DFT results

| crystal | symmetry | case | functional | result |
|---|---|---|---|---|
| Bi₂GeO₅ | Cmc2₁ | (100)-plane biaxial strain: -1% | PET-OMAD-S (machine-learned potential) | strain energy 0.838 meV per atom; avg. in-plane stress (+ = tension) -0.995 GPa |
| perovskite potassium tantalate | - | strained +1.5% in shear between [110] and [001] | DFT (LDA) | strain energy 0.909 meV per atom; σ_shear 1.585 GPa |